Simulation summary

With DFT (PBEsol), we obtain for the (100) surface of Co2NiAg (I4/mmm) (5.4 Å film) a near-Fermi-level density of states (DOS, window half-width ≈ 0.2 eV) of 1.573 states/eV per atom, a spin polarization near the Fermi level of -76.05 % and a maximum atom-resolved spin moment of 1.916 μ_B.
With WC, we obtain for a (110)-oriented surface of RhNi3Al4 (P4/mmm) (10.2 Å thin film) a near-Fermi-level density of states (DOS, window half-width ≈ 0.2 eV) of 0.503 states/eV per atom.
Calculations on the (001) surface of TaRh2 (Cmcm) (7.8 Å film) with hybrid DFT (HSE06) yield a near-Fermi-level density of states (DOS, window half-width ≈ 0.2 eV) of 0.505 states/eV per atom.
Calculations on a (101)-oriented surface of Ag3Cu7 (P4/mmm) (11.2 Å thin film) with DFT (r2SCAN) yield a near-Fermi-level density of states (DOS, window half-width ≈ 0.2 eV) of 0.256 states/eV per atom.
Calculations on a (110)-oriented surface of TiRhCoZn (F-43m) (10.4 Å thin film) with HISS yield a near-Fermi-level density of states (DOS, window half-width ≈ 0.2 eV) of 0.287 states/eV per atom.
Calculations on a (001)-oriented surface of Sc2TaNbGe2 (P-4m2) (7.4 Å thin film) with v2-sregTM (remark: doubtful) yield a near-Fermi-level density of states (DOS, window half-width ≈ 0.2 eV) of 0.982 states/eV per atom.
Calculations on a (110)-oriented surface of Pd4P (I41/a) (5.4 Å thin film) with hybrid DFT (HSE06) yield a near-Fermi-level density of states (DOS, window half-width ≈ 0.2 eV) of 0.271 states/eV per atom.
With HISS, we obtain for a (001)-oriented surface of Rh8Ni (I4/mmm) (5.6 Å thin film) a near-Fermi-level density of states (DOS, window half-width ≈ 0.2 eV) of 0.645 states/eV per atom.